DFT results

Compound & Symmetry & Method & Result \\
\hline
PdGeO3 & Pmma & r2SCAN+rVV10 & wavenumber of the lowest optical phonon at the Γ point 66 cm⁻¹; highest phonon frequency at Γ with the non-analytical term correction 863 cm⁻¹ \\
ThRhH6 & R-3m & PBEsol & wavenumber of the lowest optical phonon at the Γ point 91 cm⁻¹; highest zone-centre vibrational wavenumber excluding the longitudinal-optical (LO) shift 1753 cm⁻¹ \\
tin(II) bromide iodide & Pnma & r2SCAN+rVV10 & wavenumber of the lowest optical phonon at the Γ point 27 cm⁻¹; highest phonon frequency at Γ with the non-analytical term correction 179 cm⁻¹; mean infrared-active phonon frequency 51 cm⁻¹ \\
mercuric iodate & P21 & r2SCAN+rVV10 & wavenumber of the lowest optical phonon at the Γ point 44 cm⁻¹; highest phonon frequency at Γ with the non-analytical term correction 815 cm⁻¹; smallest principal static dielectric constant 7.29 \\
Li2BeF4 & R-3 & r2SCAN+rVV10 & wavenumber of the lowest optical phonon at the Γ point 65 cm⁻¹; highest phonon frequency at Γ with the non-analytical term correction 925 cm⁻¹ \\
ZrRuAs & P-62m & r2SCAN & wavenumber of the lowest optical phonon at the Γ point -26 cm⁻¹; highest zone-centre vibrational wavenumber excluding the longitudinal-optical (LO) shift 261 cm⁻¹ \\
Ag2GeS3 & Cmc21 & r2SCAN+rVV10 & wavenumber of the lowest optical phonon at the Γ point 23 cm⁻¹; highest phonon frequency at Γ with the non-analytical term correction 444 cm⁻¹; mean infrared-active phonon frequency 98 cm⁻¹ \\
Bi2Se3 & C2/m & r2SCAN+rVV10 & wavenumber of the lowest optical phonon at the Γ point 39 cm⁻¹ \\